DFT results

At the HSE06 level, MoRh₃Al₂ (space group P4/mmm, No. 123) (+0.75% uniaxial strain along [001]) (remark: doubtful: the average over energy may be far from the value at the Fermi level itself, and can even change the other way) shows a near-Fermi-level density of states (DOS, window half-width ≈ 0.2 eV) of 0.194 states/eV per atom.

According to vdW-DF-cx, WMoSi₃C₅ (space group R3m, No. 160) (-4.5% biaxial strain in the (0001) plane) has a near-Fermi-level density of states (DOS, window half-width ≈ 0.2 eV) of 0.417 states/eV per atom.

At the HSEsol level, yuanjiangite (AuSn) (-1% biaxial strain in the (0001) plane) shows a near-Fermi-level density of states (DOS, window half-width ≈ 0.2 eV) of 0.296 states/eV per atom and a mean magnitude of the group velocity on the Fermi surface of 12.93 10⁵ m/s.

At the r2SCAN level, Nb₄V₂Mo₃ (space group P-3m1, No. 164) (-1% biaxial strain in the (0001) plane) shows a near-Fermi-level density of states (DOS, window half-width ≈ 0.2 eV) of 1.047 states/eV per atom and a mean in-plane normal stress in the tension-positive convention of -1.693 GPa.

At the r2SCAN level, Nb₆FePd (space group Pm-3, No. 200) shows a near-Fermi-level density of states (DOS, window half-width ≈ 0.2 eV) of 0.721 states/eV per atom, an arithmetic mean of the Voigt and Reuss shear moduli of 83.81 GPa, a Hill-averaged Young's modulus of 221.0 GPa, an elastic modulus C11 of 383.9 GPa, an elastic modulus C12 of 112.8 GPa and an elastic modulus C44 of 60.13 GPa.

At the r2SCAN level, YNiIn (space group P-62m, No. 189) shows a near-Fermi-level density of states (DOS, window half-width ≈ 0.2 eV) of 0.752 states/eV per atom.

According to PBEsol, TaNiGa (space group Cmcm, No. 63) (-2% biaxial strain in the (010) plane) has a near-Fermi-level density of states (DOS, window half-width ≈ 0.2 eV) of 0.461 states/eV per atom, a strain energy of 7.088 meV atom⁻¹ and a mean in-plane normal stress in the tension-positive convention of -4.000 GPa.

At the PBEsol level, Ag₂Cu₄Ir (space group Imm2, No. 44) shows a near-Fermi-level density of states (DOS, window half-width ≈ 0.2 eV) of 0.564 states/eV per atom.

According to r2SCAN, antiperovskite Yb₃AlC (remark: doubtful: two programs disagree under PBEsol) has a near-Fermi-level density of states (DOS, window half-width ≈ 0.2 eV) of 1.461 states/eV per atom.

At the HSE06 level, CuAl₃ (space group P6₃/mmc, No. 194) (on the lattice of RhAl3) shows a near-Fermi-level density of states (DOS, window half-width ≈ 0.2 eV) of 0.378 states/eV per atom.

According to HSE06, TiNbSb (space group P4/nmm, No. 129) has a near-Fermi-level density of states (DOS, window half-width ≈ 0.2 eV) of 0.355 states/eV per atom.

At the HSE06 level, AgCu₂In₄ (space group R-3m, No. 166) shows a near-Fermi-level density of states (DOS, window half-width ≈ 0.2 eV) of 0.328 states/eV per atom.

According to EV93, ordered Sb₂S₀.₅Se₂.₅ (space group C2/m, No. 12) has a near-Fermi-level density of states (DOS, window half-width ≈ 0.2 eV) of 0.108 states/eV per atom.

At the LDA level, Pt₃PdGe₄ (space group Pm, No. 6) (on the lattice of Pt3NiGe4) shows a near-Fermi-level density of states (DOS, window half-width ≈ 0.2 eV) of 0.260 states/eV per atom.

At the WC level, SnTe (tin(II) telluride) (space group P6₃/mmc, No. 194) (started as NiAs type) shows a near-Fermi-level density of states (DOS, window half-width ≈ 0.2 eV) of 0.180 states/eV per atom and a mean magnitude of the group velocity on the Fermi surface of 6.016 10⁵ m/s.

At the SG4 level, YRu2Cd3 (space group P6/mmm) shows a near-Fermi-level density of states (DOS, window half-width ≈ 0.2 eV) of 1.011 states/eV per atom.

At the r2SCAN level, Ta₃Fe₅ (space group R32, No. 155) shows a near-Fermi-level density of states (DOS, window half-width ≈ 0.2 eV) of 0.784 states/eV per atom, a spin polarisation of the electronic states near the Fermi level of -7.21 % and a largest local spin magnetic moment μ_spin of 2.340 μ_B.

At the r2SCAN level, UNi4Zn (space group F-43m) (+2.4% biaxial strain in the (001) plane) shows a near-Fermi-level density of states (DOS, window half-width ≈ 0.2 eV) of 0.967 states/eV per atom, a strain energy of 10.22 meV atom⁻¹ and a mean in-plane normal stress in the tension-positive convention of 5.132 GPa.

At the rVV10 level, MnTaSe₃ (space group P2₁/m, No. 11) (at 4 GPa) shows a near-Fermi-level density of states (DOS, window half-width ≈ 0.2 eV) of 0.483 states/eV per atom and a largest local spin magnetic moment μ_spin of 2.977 μ_B.

According to r2SCAN, Ca2Fe2Pb2C (space group C2/m) (-3% biaxial strain in the (001) plane) has a near-Fermi-level density of states (DOS, window half-width ≈ 0.2 eV) of 0.532 states/eV per atom, a strain energy of 12.52 meV atom⁻¹ and a mean in-plane normal stress in the tension-positive convention of -3.215 GPa.

According to r2SCAN, CsRb₃Cu₂Sn₂ (space group Pm, No. 6) has a near-Fermi-level density of states (DOS, window half-width ≈ 0.2 eV) of 0.678 states/eV per atom.

According to HSE06, RhCu₂Al₄ (space group Cmmm, No. 65) has a near-Fermi-level density of states (DOS, window half-width ≈ 0.2 eV) of 0.187 states/eV per atom.

At the HSE06 level, MoCuCo (space group P21/m) (on the lattice of MoIrCo) shows a near-Fermi-level density of states (DOS, window half-width ≈ 0.2 eV) of 0.337 states/eV per atom.

According to r²SCAN+rVV10, Ba₂AgAl (space group R3m, No. 160) has a near-Fermi-level density of states (DOS, window half-width ≈ 0.2 eV) of 0.769 states/eV per atom and a mean magnitude of the group velocity on the Fermi surface of 2.728 10⁵ m/s.